Calculated properties

r2SCAN run on Hf3Co8In [P3m1] finished: states at the Fermi level = 0.95 per eV per atom
r2SCAN run on Ba2Mg3In2 [C2/m] finished: states at the Fermi level = 0.49 per eV per atom
r2SCAN run on SrY(BO3)2 [R-3] finished: states at the Fermi level = 0.56 per eV per atom
r2SCAN+rVV10 run on Ta2NiTeSe4 [Cmcm] finished: states at the Fermi level = 0.23 per eV per atom
r2SCAN run on Cr2MnFe [F-43m] finished: states at the Fermi level = 0.74 per eV per atom
r2SCAN run on Ti2CuSi2 [C2/m] finished: states at the Fermi level = 0.51 per eV per atom
r2SCAN+rVV10 run on Y2MnFe [R3m] finished: states at the Fermi level = 0.76 per eV per atom
r2SCAN run on beta-Y5Mg24 finished: states at the Fermi level = 0.62 per eV per atom
r2SCAN run on Mg4CuAu5 [P4/mmm] finished: states at the Fermi level = 0.25 per eV per atom
r2SCAN+rVV10 run on Ag3InBr8 [C2/m] finished: states at the Fermi level = 0.58 per eV per atom
r2SCAN run on Mg3InGa12 [P4/mmm] finished: states at the Fermi level = 0.33 per eV per atom
r2SCAN run on Hf3ZrZn4 [P4/mmm] finished: states at the Fermi level = 0.20 per eV per atom
r2SCAN run on Ti5TaFe6 [Cmmm] finished: states at the Fermi level = 0.50 per eV per atom
r2SCAN run on Mg5Ga4Al [P4/mmm] finished: states at the Fermi level = 0.34 per eV per atom
r2SCAN run on Co3Ni2 [R-3m] finished: states at the Fermi level = 0.89 per eV per atom
r2SCAN run on PtV3O9 [C2/c] finished: states at the Fermi level = 0.16 per eV per atom
r2SCAN run on Cu2Au5 [C2/c] finished: states at the Fermi level = 0.29 per eV per atom
r2SCAN run on ZrNiGa [P-62m] finished: states at the Fermi level = 0.29 per eV per atom
r2SCAN run on Ag4AuIn [Cmmm] finished: states at the Fermi level = 0.27 per eV per atom
r2SCAN run on NiRh2In3 [P-3m1] finished: states at the Fermi level = 0.50 per eV per atom
r2SCAN run on FeCo2Al8 [Immm] finished: states at the Fermi level = 0.19 per eV per atom
r2SCAN run on Ag3Hf3S8 [R-3m] finished: states at the Fermi level = 0.39 per eV per atom
r2SCAN run on Fe6AlSn [P4/mmm] finished: states at the Fermi level = 0.50 per eV per atom
r2SCAN run on Y2Fe5Co12 [R-3m] finished: states at the Fermi level = 0.80 per eV per atom